First-principles data

Formula	Symmetry	System	Theory	Average coefficient of linear thermal expansion between 300 K and 1600 K from MD simulations using a universal machine-learning potential [10⁻⁶/K]
Heusler Ni₂NbGa	Fm-3m	temperature: 1600	PET-MAD, by classical dynamics	12.5
Sc5Ti3N8	R-3m	temperature: 1600	PET-MAD, by classical dynamics	10.2